A neutral Bi atom on Si's site in bromine-covered silicon (001) 2×1 surface (2.36 nm² cell) was studied in RPBE//r²SCAN+rVV10 (remark: r2SCAN+rVV10 missed its lab check), where its energy of the atom in the sixth layer relative to the ninth layer equals 0.00 eV and its segregation energy from the ninth atomic layer to the top atomic layer, with that site's Br released to the gas as ½ Br₂, negative if favourable equals -1.02 eV.

Within rev-vdW-DF2//r²SCAN+rVV10, a neutral Pb atom on Si's site in clean Si(001)-(2×1) under −3.0% biaxial strain (2.22 nm² cell) (remark: r2SCAN+rVV10 missed its lab check) is found to have an energy of the atom in the sixth layer relative to the ninth layer of -0.05 eV.

Within HSE06-D3(BJ)//r²SCAN+rVV10, a neutral As atom on Si's site in clean Si(001)-2×1, strained by −1.5% in its plane (2.29 nm² cell) (remark: r2SCAN+rVV10 missed its lab check; a carrier lies partly on the slab's underside; its electronic state is in doubt; may include the trapping of the dopant's carrier) is found to have a sixth-layer segregation energy relative to the ninth layer, negative if favourable of -0.13 eV.